Computed values

crystal & symmetry & method & remark & top zone-centre optical mode [cm^-1] \\
\hline
In2GaSb3N6 & Cm & PET-MAD-S 1.6 (machine-learned potential) & without LO-TO splitting & 778 \\
1T-SnSe2 & P-3m1 & DFT-LDA & without LO-TO splitting & 240 \\
InY$_{2}$N$_{3}$ & P$\bar{3}$m1, trigonal & PET-OMat-S (machine-learned potential) & without LO-TO splitting & 546 \\
La2FeAlO6 & R-3 & CHGNet 0.3.0 (machine-learned potential) & without LO-TO splitting & 740 \\